Computed values

G0W0@ωB97X-D3(BJ)//ωB97X-D3(BJ) gives gaseous TiCl3Br (name: bromotrichlorotitanium) (remark: not checked against measurements) a binding energy of the occupied level numbered 7 from the HOMO, degenerate sets counted once of 13.6 eV, a binding energy of the occupied level numbered 8 from the HOMO, degenerate sets counted once of 14.0 eV, a binding energy of the occupied level numbered 9 from the HOMO, degenerate sets counted once of 24.5 eV, a binding energy of the occupied level numbered 10 from the HOMO, degenerate sets counted once of 25.1 eV and a binding energy of the occupied level numbered 11 from the HOMO, degenerate sets counted once of 25.6 eV.
G0W0@ωB97X-D3(BJ)//ωB97X-D3(BJ) gives gaseous MoHCl4 (name: tetrachlorohydridomolybdenum) (remark: not checked against measurements) a binding energy of the occupied level numbered 7 from the HOMO, degenerate sets counted once of 13.1 eV, a binding energy of the occupied level numbered 8 from the HOMO, degenerate sets counted once of 13.6 eV, a binding energy of the occupied level numbered 9 from the HOMO, degenerate sets counted once of 14.2 eV, a binding energy of the occupied level numbered 10 from the HOMO, degenerate sets counted once of 14.2 eV, a binding energy of the occupied level numbered 11 from the HOMO, degenerate sets counted once of 14.4 eV and a binding energy of the occupied level numbered 12 from the HOMO, degenerate sets counted once of 14.6 eV.
G0W0@ωB97X-D3(BJ)//ωB97X-D3(BJ) predicts that gaseous Ru(C2Me2)(CO)3 (name: (2-butyne)tricarbonylruthenium) (remark: not checked against measurements) has a binding energy of the occupied level numbered 7 from the HOMO, degenerate sets counted once of 14.8 eV, a binding energy of the occupied level numbered 8 from the HOMO, degenerate sets counted once of 14.9 eV, a binding energy of the occupied level numbered 9 from the HOMO, degenerate sets counted once of 14.9 eV, a binding energy of the occupied level numbered 10 from the HOMO, degenerate sets counted once of 15.4 eV, a binding energy of the occupied level numbered 11 from the HOMO, degenerate sets counted once of 15.7 eV and a binding energy of the occupied level numbered 12 from the HOMO, degenerate sets counted once of 15.9 eV.
G0W0@ωB97X-D3(BJ)//ωB97X-D3(BJ) predicts that gaseous CH3CF3 (name: 1,1,1-trifluoroethane) (remark: not checked against measurements) has a binding energy of the occupied level numbered 7 from the HOMO, degenerate sets counted once of 20.3 eV, a binding energy of the occupied level numbered 8 from the HOMO, degenerate sets counted once of 22.7 eV, a binding energy of the occupied level numbered 9 from the HOMO, degenerate sets counted once of 25.8 eV, a binding energy of the occupied level numbered 10 from the HOMO, degenerate sets counted once of 38.5 eV and a binding energy of the occupied level numbered 11 from the HOMO, degenerate sets counted once of 40.9 eV.
G0W0@ωB97X-D3(BJ)//ωB97X-D3(BJ) predicts that gaseous CoCp(NCMe) (name: (acetonitrile)(cyclopentadienyl)cobalt) (remark: not checked against measurements; a ground state's spin is unsure) has a binding energy of the occupied level numbered 7 from the HOMO, degenerate sets counted once of 9.0 eV, a binding energy of the occupied level numbered 8 from the HOMO, degenerate sets counted once of 9.2 eV, a binding energy of the occupied level numbered 9 from the HOMO, degenerate sets counted once of 9.8 eV, a binding energy of the occupied level numbered 10 from the HOMO, degenerate sets counted once of 10.4 eV, a binding energy of the occupied level numbered 11 from the HOMO, degenerate sets counted once of 10.4 eV and a binding energy of the occupied level numbered 12 from the HOMO, degenerate sets counted once of 12.6 eV.
G0W0@ωB97X-D3(BJ)//ωB97X-D3(BJ) predicts that gaseous Mo(vinyl)F5 (name: pentafluoro(vinyl)molybdenum) (remark: not checked against measurements) has a binding energy of the occupied level numbered 7 from the HOMO, degenerate sets counted once of 15.8 eV, a binding energy of the occupied level numbered 8 from the HOMO, degenerate sets counted once of 15.9 eV, a binding energy of the occupied level numbered 9 from the HOMO, degenerate sets counted once of 16.1 eV, a binding energy of the occupied level numbered 10 from the HOMO, degenerate sets counted once of 16.9 eV, a binding energy of the occupied level numbered 11 from the HOMO, degenerate sets counted once of 17.4 eV and a binding energy of the occupied level numbered 12 from the HOMO, degenerate sets counted once of 17.7 eV.
G0W0@ωB97X-D3(BJ)//ωB97X-D3(BJ) gives gaseous YO(OH) (name: hydroxooxoyttrium) (remark: not checked against measurements) a binding energy of the occupied level numbered 7 from the HOMO, degenerate sets counted once of 32.0 eV.
G0W0@ωB97X-D3(BJ)//ωB97X-D3(BJ) gives gaseous SiH3(CH2tBu) (name: (neopentyl)silane) a binding energy of the occupied level numbered 7 from the HOMO, degenerate sets counted once of 13.9 eV, a binding energy of the occupied level numbered 8 from the HOMO, degenerate sets counted once of 14.4 eV, a binding energy of the occupied level numbered 9 from the HOMO, degenerate sets counted once of 15.1 eV, a binding energy of the occupied level numbered 10 from the HOMO, degenerate sets counted once of 15.6 eV, a binding energy of the occupied level numbered 11 from the HOMO, degenerate sets counted once of 17.3 eV and a binding energy of the occupied level numbered 12 from the HOMO, degenerate sets counted once of 18.3 eV.
G0W0@ωB97X-D3(BJ)//ωB97X-D3(BJ) predicts that gaseous ZrF4(thf) (name: tetrafluoro(tetrahydrofuran)zirconium) (remark: not checked against measurements) has a binding energy of the occupied level numbered 7 from the HOMO, degenerate sets counted once of 14.3 eV, a binding energy of the occupied level numbered 8 from the HOMO, degenerate sets counted once of 15.0 eV, a binding energy of the occupied level numbered 9 from the HOMO, degenerate sets counted once of 15.4 eV, a binding energy of the occupied level numbered 10 from the HOMO, degenerate sets counted once of 15.5 eV, a binding energy of the occupied level numbered 11 from the HOMO, degenerate sets counted once of 16.0 eV and a binding energy of the occupied level numbered 12 from the HOMO, degenerate sets counted once of 16.3 eV.
G0W0@ωB97X-D3(BJ)//ωB97X-D3(BJ) gives gaseous MnCp(CO)2(OH2) (name: aquadicarbonyl(cyclopentadienyl)manganese) (remark: not checked against measurements) a binding energy of the occupied level numbered 7 from the HOMO, degenerate sets counted once of 13.4 eV, a binding energy of the occupied level numbered 8 from the HOMO, degenerate sets counted once of 13.8 eV, a binding energy of the occupied level numbered 9 from the HOMO, degenerate sets counted once of 13.9 eV, a binding energy of the occupied level numbered 10 from the HOMO, degenerate sets counted once of 13.9 eV, a binding energy of the occupied level numbered 11 from the HOMO, degenerate sets counted once of 14.6 eV and a binding energy of the occupied level numbered 12 from the HOMO, degenerate sets counted once of 14.8 eV.
G0W0@ωB97X-D3(BJ)//ωB97X-D3(BJ) gives gaseous WCl2(NH2) (name: amidodichlorotungsten) (remark: not checked against measurements) a binding energy of the occupied level numbered 7 from the HOMO, degenerate sets counted once of 12.1 eV, a binding energy of the occupied level numbered 8 from the HOMO, degenerate sets counted once of 12.6 eV, a binding energy of the occupied level numbered 9 from the HOMO, degenerate sets counted once of 13.0 eV, a binding energy of the occupied level numbered 10 from the HOMO, degenerate sets counted once of 13.3 eV, a binding energy of the occupied level numbered 11 from the HOMO, degenerate sets counted once of 13.7 eV and a binding energy of the occupied level numbered 12 from the HOMO, degenerate sets counted once of 15.0 eV.
G0W0@ωB97X-D3(BJ)//ωB97X-D3(BJ) gives gaseous ReI4 (name: rhenium tetraiodide) (remark: not checked against measurements) a binding energy of the occupied level numbered 7 from the HOMO, degenerate sets counted once of 10.6 eV, a binding energy of the occupied level numbered 8 from the HOMO, degenerate sets counted once of 10.7 eV, a binding energy of the occupied level numbered 9 from the HOMO, degenerate sets counted once of 10.8 eV, a binding energy of the occupied level numbered 10 from the HOMO, degenerate sets counted once of 11.2 eV, a binding energy of the occupied level numbered 11 from the HOMO, degenerate sets counted once of 11.2 eV and a binding energy of the occupied level numbered 12 from the HOMO, degenerate sets counted once of 11.3 eV.